First-principles data

When In2AlAsSb2 in I-4m2, tetragonal (+4.5% biaxial strain in (001), no Poisson relaxation) is calculated with PET-OMat-S (machine-learned potential), the E_strain is 36.23 meV per atom and the average in-plane normal stress (+ tensile, − compressive) is 3.626 GPa. We ran r²SCAN on AgTlSe in Pnma, orthorhombic (-1.6% (010) biaxial strain) and found that its softest optical mode frequency at q = 0 (negative if unstable) is 22.29 cm^-1. We ran GGA-PBEsol on VPtAl2 in P4/mmm, tetragonal and found that its softest optical mode frequency at q = 0 (negative if unstable) is 124.2 cm^-1, its phonon-limited basal-plane resistivity at 300 K is 15.53 μΩ cm, its c-axis ρe-ph at 300 K is 16.93 μΩ cm, its electron-phonon coupling constant λ is 0.244 and its conduction-electron mean free path at 300 K is 7.816 nm. We ran GGA-PBEsol on In2NAs in R3m, rhombohedral (remark: doubtful) and found that its room-temperature resistivity is 67.7 μΩ cm. We ran r²SCAN on Mg2Zn2S3Te in Amm2, orthorhombic (-2.4% uniaxial strain parallel to [010]) and found that its lattice parameter a is 4.014 angstrom, its lattice parameter b is 7.928 angstrom, its cell length c is 11.65 angstrom, its mass per unit volume is 3.611 g/cc, its average nearest-neighbor distance is 2.417 angstrom and its shortest Zn nearest-neighbour distance is 2.360 angstrom. We ran GGA-PBEsol on YInSc2Al2N6 in Cm, monoclinic and found that its total (electronic + ionic) dielectric constant is 42.5. When Zr2PdGe in P4/mmm is calculated with GGA-PBEsol (remark: without LO-TO splitting), the highest optical phonon frequency at Γ is 220 cm^-1. When HgCN2 (mercuric cyanamide) in P21/c, monoclinic (+3% biaxial strain in (010), no Poisson relaxation) is calculated with r²SCAN+rVV10, the softest optical mode frequency at q = 0 (negative if unstable) is 29.84 cm^-1.